First-principles data

When the EI fragmentation Co(CO)2(NO)(OH2) + e⁻ → [CO]⁺ + Co(CO)(NO)(OH2) + 2e⁻ (gas phase) is calculated with B2GP-PLYP-D3(BJ)//ωB97X-D3(BJ) (remark: not checked against measurements), the thermochemical onset at 0 K is 15.55 eV.
When an O atom (bonded to 1 In and 3 Zn; 3.41 Å from the defect) at interstitial H (charge -1; as H on metal; nearest metals In at 1.8 Å, Zn at 2.2 Å, Zn at 2.5 Å, Zn at 3.2 Å and In at 3.3 Å) in amorphous In-Ga-Zn oxide (In:Ga:Zn = 5:1:6) is calculated with LAK on r²SCAN geometries (remark: such values missed their lab check; a learned potential made the glass; usually not the lowest form at this charge), the NQCC C_Q for ¹⁷O is 2.00 MHz.